{"formula": "CsMgBr3", "sg": "Pm-3m", "xc": "r²SCAN+rVV10", "density [g/cc]": 4.31, "energy above the lowest-energy combination of other phases [meV atom⁻¹]": 29, "E_coh per atom [eV per atom]": 3.29}